Computed values

PET-MAD-S 1.6 (machine-learned potential) predicts that Li2LuYSe4 in P2/m has a Hill shear modulus of 28.69 GPa, a Hill-averaged Young's modulus of 70.74 GPa, a Hill-averaged Poisson ratio of 0.233, a speed of sound (longitudinal, polycrystalline) of 3.885 km/s, a transverse sound velocity v$_{t}$ of the polycrystalline aggregate of 2.292 km/s and a Debye temperature from elastic constants of 267.6 K.

PBEsol predicts that Na4Se3S in P3m1 has a Hill shear modulus of 12.33 GPa, a Hill-averaged Young's modulus of 31.74 GPa, a maximum zone-centre phonon frequency ω$_{max}$ of the modelled cell of 337.9 cm-1, a NaSe–NaS mixing energy (P63/mmc endmembers as reference) of 6.369 meV per atom, a Hill-averaged Poisson ratio of 0.287 and a speed of sound (longitudinal, polycrystalline) of 3.637 km/s.

HSEsol predicts that Li$_{2}$GaVO$_{4}$ (lithium gallium vanadium oxide) in I-4, no. 82 has a Hill shear modulus of 39.61 GPa, a Hill-averaged Young's modulus of 104.3 GPa, a C$_{11}$ of 110.8 GPa, a C$_{12}$ of 76.09 GPa, a C$_{13}$ of 87.63 GPa and a C$_{33}$ of 144.0 GPa.

PET-MAD-S 1.6 (machine-learned potential) predicts that ordered SiTe$_{0.5}$S$_{1.5}$ in C2, no. 5 has a Hill shear modulus of 18.29 GPa, a Hill-averaged Young's modulus of 44.97 GPa, a maximum zone-centre phonon frequency ω$_{max}$ of the modelled cell of 514.3 cm-1, a SiS$_{2}$–SiTe$_{2}$ mixing energy (I-42d endmembers as reference) of 30.34 meV per atom, a Hill-averaged Poisson ratio of 0.230 and a speed of sound (longitudinal, polycrystalline) of 4.143 km/s.

PBEsol gives Cd3ZnSTe3 in Amm2 a Hill shear modulus of 15.45 GPa, a Hill-averaged Young's modulus of 41.59 GPa, a Hill-averaged Poisson ratio of 0.346, a speed of sound (longitudinal, polycrystalline) of 3.406 km/s, a transverse sound velocity v$_{t}$ of the polycrystalline aggregate of 1.654 km/s and a Debye temperature from elastic constants of 178.0 K.

PET-MAD-S 1.6 (machine-learned potential) gives RbKS (rubidium potassium sulfide) in F-43m, no. 216 a Hill shear modulus of 8.06 GPa, a Hill-averaged Young's modulus of 21.17 GPa, a C$_{11}$ of 32.97 GPa, a C$_{12}$ of 11.75 GPa, a C$_{44}$ of 6.70 GPa and a Hill-averaged Poisson ratio of 0.313.

PET-OMat-S (machine-learned potential) gives Ga$_{3}$AsBi$_{2}$ in Cmc2$_{1}$, no. 36 a Hill shear modulus of 22.82 GPa, a Hill-averaged Young's modulus of 57.44 GPa, a Hill-averaged Poisson ratio of 0.259, a speed of sound (longitudinal, polycrystalline) of 3.300 km/s, a transverse sound velocity v$_{t}$ of the polycrystalline aggregate of 1.883 km/s and a Debye temperature from elastic constants of 200.1 K.

PET-MAD-S 1.6 (machine-learned potential) gives HfSnSi$_{2}$CGe$_{3}$ in Cm, no. 8 a Hill shear modulus of 40.42 GPa, a Hill-averaged Young's modulus of 103.7 GPa, a Hill-averaged Poisson ratio of 0.283, a speed of sound (longitudinal, polycrystalline) of 4.699 km/s, a transverse sound velocity v$_{t}$ of the polycrystalline aggregate of 2.586 km/s and a Debye temperature from elastic constants of 316.0 K.

r2SCAN predicts that TiAu$_{4}$Ag intermetallic in C2/m, no. 12 has a Hill shear modulus of 30.58 GPa, a Hill-averaged Young's modulus of 85.57 GPa, a Hill-averaged Poisson ratio of 0.399, a speed of sound (longitudinal, polycrystalline) of 3.463 km/s, a transverse sound velocity v$_{t}$ of the polycrystalline aggregate of 1.420 km/s and a Debye temperature from elastic constants of 185.3 K.

PET-OMat-S (machine-learned potential) gives ordered Na$_{0.75}$Li$_{1.25}$Te in P-43m, no. 215 a Hill shear modulus of 10.21 GPa, a Hill-averaged Young's modulus of 26.68 GPa, a maximum zone-centre phonon frequency ω$_{max}$ of the modelled cell of 311.6 cm-1, a Li$_{2}$Te–Na$_{2}$Te mixing energy (Fm-3m endmembers as reference) of 41.78 meV per atom, a Hill-averaged Poisson ratio of 0.306 and a speed of sound (longitudinal, polycrystalline) of 3.405 km/s.

vdW-DF2 gives Ba2LuPO6 in Fm-3m a Hill shear modulus of 84.76 GPa, a Hill-averaged Young's modulus of 211.7 GPa, a C$_{11}$ of 227.3 GPa, a C$_{12}$ of 97.14 GPa and a C$_{44}$ of 101.2 GPa.

PET-OMat-S (machine-learned potential) predicts that TiNiIn$_{5}$ intermetallic in P4/mmm, no. 123 has a Hill shear modulus of 21.72 GPa, a Hill-averaged Young's modulus of 59.01 GPa, a C$_{11}$ of 99.01 GPa, a C$_{12}$ of 47.40 GPa, a C$_{13}$ of 56.03 GPa and a C$_{33}$ of 112.3 GPa.

PET-OMAD-S (machine-learned potential) gives MoVSi$_{2}$ (molybdenum vanadium silicide) in P2/m, no. 10 a Hill shear modulus of 69.72 GPa, a Hill-averaged Young's modulus of 186.6 GPa, a Hill-averaged Poisson ratio of 0.338, a speed of sound (longitudinal, polycrystalline) of 6.722 km/s, a transverse sound velocity v$_{t}$ of the polycrystalline aggregate of 3.323 km/s and a Debye temperature from elastic constants of 468.1 K.

PBEsol predicts that FrCs$_{3}$Cl$_{4}$ (francium cesium chloride) in Cmmm, no. 65 has a Hill shear modulus of 6.51 GPa, a Hill-averaged Young's modulus of 17.00 GPa, a Hill-averaged Poisson ratio of 0.307, a speed of sound (longitudinal, polycrystalline) of 2.477 km/s and a transverse sound velocity v$_{t}$ of the polycrystalline aggregate of 1.308 km/s.

PET-OMAD-S (machine-learned potential) predicts that ordered Mg$_{0.4}$Zn$_{0.6}$S$_{0.4}$Se$_{0.6}$ in R3m, no. 160 has a Hill shear modulus of 22.01 GPa, a Hill-averaged Young's modulus of 58.70 GPa, a C$_{11}$ of 95.31 GPa, a C$_{12}$ of 43.07 GPa, a C$_{13}$ of 37.02 GPa and a C$_{33}$ of 104.9 GPa.

SevenNet-l3i5 (machine-learned potential) gives Sr2Cu2SSeF2 in P4mm a Hill shear modulus of 26.46 GPa, a Hill-averaged Young's modulus of 69.26 GPa, a C$_{11}$ of 113.8 GPa, a C$_{12}$ of 30.27 GPa, a C$_{13}$ of 44.64 GPa and a C$_{33}$ of 80.10 GPa.